First-principles data

crystal  space group  theory  result
rhombohedral Ca2Ni12Cu5  R-3m, No. 166  r2SCAN meta-GGA  resistivity times mean free path along worst axis 16.5 ×10⁻¹⁶ Ω m²; spin polarisation of current 66 %
triclinic C12H8IN3  P-1, No. 2  r2SCAN+rVV10  electron density of states mass 5.8 m_e; effective density of conduction states at 300 K 3.5e+20 per cm³; distance to the next conduction band 0.06 eV; hole mass 8.5 m_e; hole density of states mass 8.7 m_e; effective density of valence states at 300 K 6.4e+20 per cm³